## PdRh$_{2}$MgB (P4/mmm)
HSE03 results
electronic DOS in a window of about ±0.4 eV centered on the Fermi energy: 0.645 states/eV per atom

## ordered Zr$_{0.25}$Ti$_{0.75}$Fe (P4/mmm)
vdW-DF-cx results
remark: doubtful
electronic DOS in a window of about ±0.4 eV centered on the Fermi energy: 0.598 states/eV per atom